Computed values

HSE06 on r2SCAN geometries gives an O atom (bonded to 2 In and 2 Zn at 2.09 to 2.14 Å) in amorphous multicomponent oxide with In, Ga and Zn cations in a mole ratio of 4:2:3 (no defects, quench #2) (remark: such values missed their lab check; a learned potential made the glass) a C_Q(¹⁷O) of 2.60 MHz.
harmonic transition-state theory on optB88-vdW//rev-vdW-DF2 predicts that the splitting of adsorbed SiH into hydrogen and silicon adatoms on the nickel-terminated (100) face of delta-phase Ni2Si (axes chosen so that b < a < c) (remark: the same calculation in rev-vdW-DF2 missed its lab check on barriers; the surface itself rearranges) has a lg(k_rev/s⁻¹) at 300 °C, site-normalised, unit coverages of 10.8.